compound & symmetry & case & method & remark & result & lab value \\
\hline
Ni$_{2}$Sc$_{5}$ & C2/c, monoclinic & - & r²SCAN & - & density 4.03 g/cm^3; decomposition energy (negative if stable) 10 meV/atom; cohesive energy (E$_{coh}$) 4.48 eV atom⁻¹; N(E$_{F}$) 1.21 per eV per atom & - \\
TaTiC$_{2}$ & R$\bar{3}$m, rhombohedral & - & r²SCAN & - & bulk modulus B$_{0}$ 298 GPa & - \\
anti-CdI2-type dititanium oxide & P$\bar{3}$m1, trigonal & - & r²SCAN+D4, with independent particles & - & film extinction coefficient at 193 nm 1.54; index of refraction of the film at 193 nm 0.85 & - \\
Zn$_{2}$SiTe$_{4}$ & Pnma, orthorhombic & - & r²SCAN & - & ΔH$_{f}$ -0.3 eV atom⁻¹ & - \\
SrBi4Ti4O15 & Cmcm & (111) surface & r²SCAN & - & surface formation energy 0.8 J/m² & - \\
AcSiS$_{3}$ & P2$_{1}$/c, monoclinic & - & r²SCANh & - & calculated band gap 3.7 eV & - \\
HgAg$_{2}$GeTe$_{3}$S & Cm, monoclinic & - & r²SCAN+rVV10 & - & lowest optical phonon frequency ω$_{opt}$(Γ) 19 cm⁻¹; top of the phonon spectrum at Γ with the LO–TO correction applied 375 cm⁻¹; maximum eigenvalue of the total (electronic + ionic) static dielectric tensor 19.7 & - \\
Sc$_{2}$BaO$_{2}$ (103) surface & I4/mmm, tetragonal & - & r²SCAN+rVV10 & - & surface formation energy 0.8 J/m² & - \\
ordered Sc$_{0.25}$Al$_{0.75}$N & Amm2, orthorhombic & - & Slack's formula on r²SCAN's elastic constants & - & lattice thermal conductivity at 300 K from the Slack model 18.2 W/(m K) & - \\
smirnite (Bi$_{2}$O$_{5}$Te) & - & gap: HSE06, wavelength: 589, thickness: 500 & r²SCAN with independent particles and HSE06's gap, where absorption reaches 1 per μm & - & absorption onset (α = 1 μm⁻¹) 3.68 eV & - \\
MnCr3V4O16 & P2/m & - & r²SCAN+U & - & net magnetic moment μ 0.0 μB/atom & - \\
AlIr$_{3}$Sc$_{2}$ & Cmmm, orthorhombic & - & r²SCAN & - & plasma energy ħω_p (r2SCAN) 2.01 eV; phonon-limited resistivity at 77 K from the Ziman formula (r2SCAN) 0.73 μΩ cm; r2SCAN Drude scattering time τ at 300 K 247.5 fs; temperature coefficient of the phonon-limited resistivity at 300 K 0.377 % per K; ratio of the largest to the smallest principal resistivity calculated with r2SCAN 3.37; r2SCAN electron-phonon resistivity at 300 K in the lowest-resistivity direction 2.63 μΩ cm & - \\
VSbO$_{5}$ (11$\bar{1}$) surface & C2/c, monoclinic & - & r²SCAN+rVV10 & may be polar & surface formation energy 1.1 J/m² & - \\
Al$_{2}$Fe$_{3}$Si$_{4}$ & Cmcm, orthorhombic & - & r²SCAN, from the Fermi surface & - & average plasma frequency 3.20 eV & - \\
sulvanite-type copper niobium selenide & - & - & PBEsol, on the structure from HSEsol, of the electrons alone, at long wavelengths & - & n (PBEsol) 2.732; Δn (PBEsol) 0.000 & - \\
CuNaSe$_{2}$ & P2$_{1}$/c, monoclinic & temperature: 600, bands: hse06, carriers: electrons, doping: 19 & strained cells' stresses (r²SCAN+rVV10) & - & longitudinal elastic constant c$_{l}$ (input to AMSET) 64 GPa & - \\
Pd$_{20}$Te$_{7}$ & R$\bar{3}$, rhombohedral & - & r²SCAN, quasi-harmonic to first order & - & α$_{V}$/3 at 300 K (r2SCAN) 13.2 ×10⁻⁶ K⁻¹; r²SCAN mean coefficient of linear thermal expansion (CLTE) between 300 and 1000 K 13.5 ×10⁻⁶ K⁻¹; average Grüneisen parameter at 300 K (r2SCAN) 2.06; α$_{V}$ B$_{T}$ (300 K, r²SCAN) 4.88 MPa/K & - \\
MnMg$_{2}$F$_{6}$ & P4$_{2}$/mnm, tetragonal & - & r²SCAN+U+rVV10 & - & atomic volume 11 Å3/atom & - \\
ordered PtIn$_{0.5}$Ga$_{0.5}$ & P2$_{1}$/m, monoclinic & - & r²SCAN & - & bulk modulus B$_{0}$ 134 GPa & - \\
SrCu4Si3 & P4/mmm & (101) surface & r²SCAN & - & WF 3.0 eV & - \\
chalcopyrite CuAlSe2 & I-42d & - & r²SCAN & - & density 4.77 g/cm^3; decomposition energy (negative if stable) -37 meV/atom; cohesive energy (E$_{coh}$) 3.89 eV atom⁻¹ & density = 4.7 g/cm³ (chalcopyrite) \\
Ni$_{3}$NaO$_{6}$ & C2/m, monoclinic & - & r²SCAN & - & atomic volume 11 Å3/atom & - \\
ZnAu$_{3}$Ba$_{2}$ & Imm2, orthorhombic & spin-orbit: if heavy & the Boltzmann equation for a metal (r²SCAN, scaled by Ziman's formula, with PBEsol's spin-orbit correction) & - & electrical resistivity due to phonon scattering at 77 K in the Ziman approximation, using r2SCAN with any correction for spin-orbit interaction 8.12 μΩ cm & - \\
Ni$_{7}$Co$_{3}$ & C2/m, monoclinic & - & r²SCAN, quasi-harmonic to first order & - & α$_{V}$/3 at 300 K (r2SCAN) 10.5 ×10⁻⁶ K⁻¹; r²SCAN mean coefficient of linear thermal expansion (CLTE) between 300 and 1000 K 11.2 ×10⁻⁶ K⁻¹; average Grüneisen parameter at 300 K (r2SCAN) 1.80; α$_{V}$ B$_{T}$ (300 K, r²SCAN) 6.62 MPa/K & - \\